ZrBaN2 in R-3m was studied in r²SCAN, where its density of states within about 0.2 eV of the Fermi energy equals 0.079 states/eV per atom, its G_H equals 94.05 GPa, its isotropic Young's modulus in the Voigt–Reuss–Hill (VRH) scheme equals 232.9 GPa, its c11 equals 276.9 GPa, its c12 equals 80.58 GPa and its c13 equals 67.45 GPa.
Within r²SCAN, VHfO4 in I41md (uniaxial strain ε = +1% along [100]) is found to have a c-axis length of 6.063 Å, a mass density of 7.252 g cm⁻³, a mean nearest-neighbor separation of 1.939 Å, a shortest V nearest-neighbour distance of 1.905 Å, a maximum first-shell bond length around vanadium of 2.030 Å and a mean transverse strain ε_trans of -0.127 %.
Within HSE06, BiCu3S4 in P-43m is found to have a calculated electronic band gap of 0.00 eV.
Within PBEsol+SOC, Fe3UB2 in P6/mmm ((0001) plane strained biaxially by +4.5%) is found to have a density of states within about 0.2 eV of the Fermi energy of 0.898 states/eV per atom, a strain energy of 62.51 meV per atom and a mean in-plane stress (negative in compression) of 19.96 GPa.
carbon dioxide-III in Cmce (under 2 GPa pressure) was studied in HSE06+D3, where its calculated direct band gap equals 9.145 eV.
Within PBEsol, Bi3PtNi in P21/m (uniaxial strain ε = +1.5% along [001]) is found to have a volume per atom of 22.9 Å^3/atom.
Within TM, C6H8In2O4 in P-1 (remark: doubtful: it includes the strain energy of another functional's geometry) is found to have a heat of formation of -0.46 eV/atom.
Within PBEsol, LaPt4ZnGa2 in R-3m is found to have a volume per atom of 17.3 Å^3/atom.
Within PBEsol, Ru2FeNiAl4 in P4mm is found to have a volume per atom of 12.4 Å^3/atom.
Within r²SCAN, SrCaNi8Sn4 in I422 is found to have a density of states within about 0.4 eV of the Fermi energy of 0.691 states/eV per atom.
Within rev-vdW-DF2, zirconium dialuminide in P6222 is found to have a density of states within about 0.2 eV of the Fermi energy of 1.211 states/eV per atom.
Within r²SCAN, Al5GaP4As2 in Cm is found to have a lattice parameter along the a axis of 14.52 Å, a b lattice parameter of 3.908 Å, a c-axis length of 9.327 Å, a mass density of 3.119 g cm⁻³, a mean nearest-neighbor separation of 2.382 Å and a conventional unit cell angle β of 105.8 °.